DFT results

- Hg2 O1 S1 [Cm, #8]: SevenNet-l3i5 (machine-learned potential) Voigt–Reuss–Hill shear modulus 11.06 GPa, E_VRH 31.46 GPa, isotropic Poisson ratio (VRH) 0.422, vL (polycrystal) 3.143 km/s, transverse elastic wave velocity in the polycrystal 1.156 km/s, θD from elastic constants 138.4 K
- ordered Sr₀.₅Ca₀.₅Cl₂ [P4/nmm, #129], 2/2 SL: DFT (PBEsol) Voigt–Reuss–Hill shear modulus 13.42 GPa, E_VRH 36.27 GPa, isotropic Poisson ratio (VRH) 0.351, vL (polycrystal) 4.504 km/s, transverse elastic wave velocity in the polycrystal 2.156 km/s, θD from elastic constants 244.2 K